First-principles data

crystal; system; method; remark; core-level F 1s binding-energy shift (relative to F bonded to Ta in gaseous TaF5, a mean over 5 such atoms) [eV]
hydroxylated monoclinic HfO2 (-111) facet with 2.3 terminal OH and 2.3 μ-OH groups per nm²; "F atom (bonded to Ta, and to Hf of the surface; F-Ta 2.19 Å, F-surface Hf 2.10 Å) of intact adsorbed TaF5, adsorbate coverage of 0.76 per nm²"; PBEsol ΔSCF on r2SCAN+rVV10 geometries; "not checked against measurements; partly dissociated, with a bond stretched by over 18%; a bond of the surface opens"; -3.05